DFT results

HSE06 on r2SCAN geometries predicts that an O atom (neighbours Ga at 1.82 Å (which has 4 O), Zn at 2.04 Å (5 O), In at 2.20 Å (5 O), Zn at 2.23 Å (3 O); 2.74 Å from the defect) at interstitial H (charge -1; as H on metal; nearest metals Zn at 1.6 Å, Zn at 2.0 Å, Zn at 2.6 Å, Ga at 3.1 Å and Ga at 3.2 Å) in low-density non-crystalline InGaZnO4 (mass density 5.53 g/cm³) (remark: such values missed their lab check; a learned potential made the glass; usually not the lowest form at this charge) has a ¹⁷O NMR quadrupolar coupling parameter C_Q of -4.43 MHz and an electric-field-gradient (EFG) asymmetry η of 0.78.